{"compound": "Sc2GaN3", "space_group": "P-3m1", "system": "(10-10) surface, 5.4 Å film", "method": "DFT-PBEsol", "specific surface energy [J m⁻²]": 2.16}
{"compound": "AlGa2Sb3(010)", "space_group": "Imm2", "system": "film 13.0 angstroms in thickness", "method": "PBE+D3", "remark": "doubtful: it includes the strain energy of another functional's geometry", "specific surface energy [J m⁻²]": 0.60}
{"compound": "C40 TaSi2", "space_group": "P6422", "system": "(0001) surface, 8.7 Å film", "method": "DFT-PBE", "remark": "doubtful: it includes the strain energy of another functional's geometry", "specific surface energy [J m⁻²]": 2.30}
{"compound": "ordered Ga0.5Al0.5Sb(100)", "space_group": "P-4m2", "system": "film 19.6 angstroms in thickness", "method": "PBE+D3", "remark": "doubtful: it includes the strain energy of another functional's geometry", "specific surface energy [J m⁻²]": 0.67}
{"compound": "AgCrS2(11-20)", "space_group": "R3m", "system": "film 3.5 angstroms in thickness", "method": "PET-OMat-S (machine-learned potential)", "specific surface energy [J m⁻²]": 0.36}
{"compound": "alpha-Bi2Mg3(11-20)", "space_group": "P-3m1", "system": "film 7.0 angstroms in thickness", "method": "DFT-PBEsol", "specific surface energy [J m⁻²]": 0.56}
{"compound": "orthorhombic GePt(100)", "system": "film 11.7 angstroms in thickness", "method": "DFT-PBE", "specific surface energy [J m⁻²]": 1.25}
{"compound": "GeSiZr(110)", "space_group": "F222", "system": "film 4.4 angstroms in thickness", "method": "DFT-r2SCAN", "remark": "doubtful: it includes the strain energy of another functional's geometry", "specific surface energy [J m⁻²]": 1.46}